DFT results

Task: estimate the GGA-PBEsol result for Ti8Al2C3N3 (space group P3m1).
Answer: enthalpy of formation -1.2 eV/atom

Task: estimate the GGA-PBEsol result for CaBiO₃ (space group R3̄, rhombohedral).
Answer: enthalpy of formation -1.9 eV/atom

Q: What does DFT-LDA give for InSn (space group Pmmn, orthorhombic) (remark: doubtful: it includes the strain energy of another functional's geometry)?
A: The enthalpy of formation is 0.1 eV/atom.

Task: estimate the vdW-DF-cx result for Mg₂CdO₃ (space group C2/c, monoclinic) (remark: doubtful: it includes the strain energy of another functional's geometry).
Answer: enthalpy of formation -2.3 eV/atom

Q: What does MACE-MPA-0 (machine-learned potential) give for BaPdAgZn (space group R3m, rhombohedral)?
A: The enthalpy of formation is -0.4 eV/atom.

Q: What does optB86b-vdW give for LaCu₃ (space group P6₃/mmc, hexagonal) (remark: doubtful: it includes the strain energy of another functional's geometry)?
A: The enthalpy of formation is -0.1 eV/atom.

Q: What does HSE give for L12 NbRh₃ (remark: doubtful: it includes the strain energy of another functional's geometry)?
A: The enthalpy of formation is -0.7 eV/atom.

Task: estimate the HSE result for YWN₃ (space group C2/m, monoclinic).
Answer: enthalpy of formation -1.0 eV/atom